First-principles data

HSE06 on r2SCAN geometries run on amorphous In-Ga oxide (In:Ga = 3:1), Ga atom (bonded to 4 O; 2.95 Å from the defect) at an O vacancy holding one H (charge +1; as H on metal; the missing O was bonded to 2 In and 1 Ga; nearest metals Ga at 1.8 Å, In at 2.6 Å, In at 2.6 Å, Ga at 2.9 Å and In at 3.6 Å) (remark: such values missed their lab check; a learned potential made the glass; the sign means little, as η is near 1) finished: quadrupole coupling C_Q of ⁷¹Ga = -9.9 MHz
PBEsol ΔSCF on r2SCAN+rVV10 geometries run on bare Si(100), with buckled dimers (p(2×2)), C atom (in CH3; bonded to 3 H, and to Si of the surface) of reacted ZnMe2 (split into CH3Zn (on Si) and CH3 (on Si)), coverage 0.85 per nm² (remark: its lab check passed, but had no case like this; other products may be lower) finished: core-level C 1s binding energy (from the vacuum level of the adsorbate-free surface, calibrated to one measured line) = 289.15 eV
HSE run on monoclinic HfO2, Ag_i, μ_tot(q = +1) = 0 μB, μ_tot(q = 0) = 1 μB (remark: one charge is never the lowest (negative U); such energies were too low in their lab check) finished: vertical photoionization energy (electron release from charge 0) = 1.82 eV
HSE06 on r2SCAN geometries run on a-InGaZnO4 model prepared by cooling at 270 K/ps, O atom (bonded to 2 In and 2 Ga at 1.87 to 2.28 Å), defect-free, melt-quenched sample 7 (remark: such values missed their lab check; a learned potential made the glass) finished: quadrupole coupling C_Q of ¹⁷O = 3.21 MHz
scalar-relativistic r2SCAN run on an isolated pair of neutral Ba and Hg atoms, lowest electronic state found finished: energy of the next electron configuration found above the lowest (2.2 Å apart) = 0.19 eV, energy of the next electron configuration found above the lowest (2.4 Å apart) = 0.04 eV, energy of the next electron configuration found above the lowest (2.6 Å apart) = 0.25 eV, energy of the next electron configuration found above the lowest (2.8 Å apart) = 0.43 eV, energy of the next electron configuration found above the lowest (3 Å apart) = 0.16 eV, energy of the next electron configuration found above the lowest (3.25 Å apart) = 0.03 eV
r2SCAN ΔSCF on r2SCAN+rVV10 geometries run on amorphous SiO2 with 4.1 OH groups/nm², C atom (in a molecule with no bond to the surface; bonded to 3 H and Ga; C-Ga 1.98 Å; one of 2 alike) of intact adsorbed GaMe3, surface concentration Γ = 0.69 nm⁻² (remark: its lab check passed, but had no case like this; one small patch, and a learned potential made the glass; the surface is metastable, as it has a lower form) finished: core-level C 1s binding energy (from the vacuum level of the adsorbate-free surface, calibrated to one measured line) = 289.11 eV
ωB97M-V//ωB97X-D3(BJ) run on gas-phase activation of SiH4 by Ir(Me-amd)(CO)2 to give the oxidative addition product IrH(Me-amd)(SiH3)(CO)2, Me-amd: N,N'-dimethylacetamidinate finished: Eckart tunneling factor at the highest transition state (100 °C) = 1, Eckart tunneling factor at the highest transition state (200 °C) = 1, Eckart tunneling factor at the highest transition state (300 °C) = 1, Eckart tunneling factor at the highest transition state (400 °C) = 1
r2SCAN+rVV10 run on HF-covered GaAs(110) (4.4 HF/nm², initially bare), surface unit cell of 1.35 nm² finished: number of broken back bonds in the cell = 0.0
PBE0-D3(BJ) run on gas-phase reaction CoHCl → Co + HCl (remark: not checked against measurements) finished: reaction enthalpy at 298 K = 198.4 kJ/mol, reaction entropy at 298 K and 1 bar = 108 J/(mol K)
r²SCAN run on polar orthorhombic (Pca21) ZrO2 with Sc on 3.12% of the cation sites and F on 1.56% of the anion sites, stress-free, one quasi-random Zr31ScO63F cell, uniform polarization reversal through the tetragonal structure (remark: not checked against measurements) finished: switching barrier = 43.3 meV per formula unit, energy of the reversed state relative to the start, with the dopants left in place = 3.8 meV per formula unit, spontaneous polarization (half the charge switched along c) = 50.4 μC/cm²
rev-vdW-DF2 run on C2H4* → CH2CH* + H* on Rh(111) precovered with 4.0 CH/nm², 1.01 nm² surface supercell finished: C-H distance in the transition state (breaking bond) = 1.61 Å, magnitude of the transition state's imaginary frequency (rigid slab) = 770 cm-1, net Bader charge on the adsorbate in the transition state = -0.18 e, zero-point correction to the forward barrier = -0.16 eV
harmonic transition-state theory on optB88-vdW//rev-vdW-DF2 run on the reaction CNH* → CN* + H* on Al/Sc-terminated Al3Sc(111) (remark: the same calculation in rev-vdW-DF2 missed its lab check on barriers; the surface itself rearranges) finished: log10 of the backward rate constant in s⁻¹ (300 °C, per site at unit coverages) = 0.2